{"formula": "AlN", "sg": "F-43m, #216", "case": "shear strain of +2.4% between the [001] and [110] directions", "xc": "BEEF-vdW", "theoretical band gap Eg [eV]": 3.46, "experiment": "unstrained AlN (zincblende, F-43m): band gap 5.4 eV (indirect)"}
{"formula": "α-SnS", "sg": "Pnma", "case": "-2% uniaxial strain along [001]", "xc": "optPBE-vdW", "theoretical band gap Eg [eV]": 1.09, "experiment": "unstrained SnS (Pnma): band gap 1.1 eV"}
{"formula": "Pt₂Hf", "sg": "I4/mmm, #139", "xc": "HISS", "theoretical band gap Eg [eV]": 0.00}
{"formula": "Ga₂In₃Sc₃N₈", "sg": "P2/m, #10", "case": "(010) in-plane biaxial strain of +2.4%", "xc": "HSE06 hybrid DFT", "theoretical band gap Eg [eV]": 2.03}
{"formula": "SnTi₅", "sg": "Cmmm, #65", "xc": "HSE06 hybrid DFT", "theoretical band gap Eg [eV]": 0.00}
{"formula": "Hg₂SeTe", "sg": "P3m1, #156", "case": "uniaxial strain ε = +1.5% along [1-100]", "xc": "rev-vdW-DF2", "theoretical band gap Eg [eV]": 0.00}
{"formula": "AgAu₂", "sg": "I4/mmm, #139", "xc": "vdW-DF3-opt2", "theoretical band gap Eg [eV]": 0.00}
{"formula": "ZnMgO₂", "sg": "P-3m1, #164", "case": "uniaxial strain ε = -0.5% along [0001]", "xc": "LMBJ", "theoretical band gap Eg [eV]": 3.95, "experiment": "Mg0.5Zn0.5O (alloy): band gap 4.5 eV (film)"}
{"formula": "zinc-blende GaAs", "sg": "F-43m", "xc": "r2SCAN+D3(BJ)", "theoretical band gap Eg [eV]": 1.08, "experiment": "band gap 1.43 eV (zincblende)"}
{"formula": "InScYN₃", "sg": "I4mm, #107", "case": "(001) in-plane biaxial strain of +0.8%", "xc": "HSE06 hybrid DFT", "theoretical band gap Eg [eV]": 1.75}
{"formula": "Ga₂AuCuS₄", "sg": "I-4, #82", "xc": "GGA-PBEsol", "theoretical band gap Eg [eV]": 0.40}
{"formula": "SnAg₅", "sg": "C2, #5", "case": "(100) in-plane biaxial strain of -1%", "xc": "HSE06 hybrid DFT", "theoretical band gap Eg [eV]": 0.00}
{"formula": "Al₃Rh", "sg": "P6₃/mmc, #194", "case": "constrained to the CoAl₃ lattice", "xc": "r2SCAN+rVV10", "theoretical band gap Eg [eV]": 0.00}
{"formula": "SiSn", "sg": "R-3m, #166", "case": "uniaxial ε_[0001] = +1%, ε⊥ = 0", "xc": "HSE06 hybrid DFT", "theoretical band gap Eg [eV]": 0.00}
{"formula": "LiNaCsF₃", "sg": "I4mm, #107", "xc": "HSE06 hybrid DFT", "theoretical band gap Eg [eV]": 8.52}
{"formula": "Ru₂MoW", "sg": "P4/mmm, #123", "xc": "HSE06 hybrid DFT", "theoretical band gap Eg [eV]": 0.00}